1. Na3YPa2Se6 in C2/m: r2SCAN+rVV10 mean atomic volume 25.6 Å³/atom
2. AgInTe2 in P-4m2: r2SCAN+rVV10 shifted to the HSE06 gap no(589 nm) 3.04, real part of the refractive index for E ∥ c at 589 nm 3.60 [observed: AgInTe2 (chalcopyrite, I-42d): refractive index = 3.4]
3. Sc3Ru3SiSb2 in P-62m: r²SCAN Sc 3d projected DOS at the Fermi level (states/eV per Sc atom) 0.21, Ru 4d projected DOS at the Fermi level (states/eV per Ru atom) 0.47, Si 3p projected DOS at the Fermi level (states/eV per Si atom) 0.11, Sb 5s projected DOS at the Fermi level (states/eV per Sb atom) 0.004, Sb 5p projected DOS at the Fermi level (states/eV per Sb atom) 0.089
4. Sc2MgZrC in P4/mmm: r²SCAN σ_abs/V for a small spherical nanoparticle in water at λ = 400–700 nm 16 μm²/μm³, σ_abs/V for a small spherical nanoparticle in water at λ = 700–1350 nm 5.7 μm²/μm³